Simulation summary

GFN1-xTB (tight binding) predicts that Ga₄Al₂P₅Sb (No. 156) has an isotropic shear modulus μ (Hill approximation) of 29.63 GPa, a VRH-averaged elastic modulus E of 77.87 GPa, an elastic tensor component C11 of 112.4 GPa, an elastic tensor component C12 of 57.12 GPa, an elastic tensor component C13 of 35.90 GPa and an elastic tensor component C33 of 145.4 GPa. PBEsol gives Ga₃Al₂AsSb₄ (No. 44) (+0.75% [010] uniaxial strain) an E_strain of 0.397 meV/atom and a stress along the uniaxial loading direction (positive for tension) of 0.615 GPa.